Simulation summary

| crystal | symmetry | system | functional | remark | substitution energy [eV] |
|---|---|---|---|---|---|
| trigonal Fe₇Co₂ | #164 | point defect Au_{Fe} (next to 4 Co and 4 Fe), substitution level 1/28 | SevenNet-l3i5 (machine-learned potential) | - | 0.22 |
| Ba2FeNbO6 | Fm-3m | Cl substituting for O, 1 in 24 | vdW-DF2 | not the ground state; doubtful: it includes the strain energy of another functional's geometry | 1.99 |
| Si11C3 | Cm | Sn substituting for Si (site 7 of 11), 1 in 33 | HSE06 | doubtful: it includes the strain energy of another functional's geometry | 1.70 |
| tetragonal La₈Ge₅Sn | #82 | point defect Si_{Ge} (site 1 of 2), substitution level 1/10 | SevenNet-0 (machine-learned potential) | - | 0.42 |
| monoclinic Hf₂Zr₂S₇Te | #6 | point defect Cl_{S} (site 3 of 7), substitution level 1/14 | PET-OMAD-S (machine-learned potential) | doubtful: it includes the strain energy of another functional's geometry | -0.37 |
| cinnabar-type HgSe | P3221 | Mo substituting for Hg, 1 in 12 | r2SCAN | doubtful: it includes the strain energy of another functional's geometry | 1.27 |
| chalcopyrite cadmium germanium arsenide | #122 | point defect Li_{Cd}, substitution level 1/8 | HSE06 | - | 0.21 |
| rhombohedral CaZnSbH | #166 | point defect Ge_{Sb}, substitution level 1/8 | MACE-MPA-0 (machine-learned potential) | - | 0.69 |
| cubic MgIr₂In | #225 | point defect Ca_{Mg}, substitution level 1/8 | OFR2 | doubtful: it includes the strain energy of another functional's geometry | 0.76 |
| A15 Nb3Ge | Pm-3n | Li substituting for Nb, 1 in 24 | WC | doubtful: it includes the strain energy of another functional's geometry | 0.66 |
| monoclinic Bi₂Si₂O₇ | #12 | point defect Ge_{Si}, substitution level 1/6 | PBEsol | - | 3.49 |
| tetragonal AuTlS₂ | #127 | point defect Ni_{Au}, substitution level 1/8 | BLYP | doubtful: it includes the strain energy of another functional's geometry | -0.38 |
| orthorhombic Ba₂Au₃CuAs₄ | #21 | point defect Li_{Au} (5-fold site), substitution level 1/9 | r2SCAN | - | -0.60 |
| trigonal Pt₂Al₃ | #164 | point defect Sc_{Al} (6-fold site), substitution level 1/18 | r2SCAN | - | 0.10 |
| FeCu4S4 | I-42m | Co substituting for Fe, 1 in 4 | LDA | doubtful: it includes the strain energy of another functional's geometry | 0.75 |
| Au7Ag5 | C2/m | In substituting for Ag (next to 5 Ag and 7 Au), 1 in 15 | PET-MAD-S 1.6 (machine-learned potential) | - | -0.27 |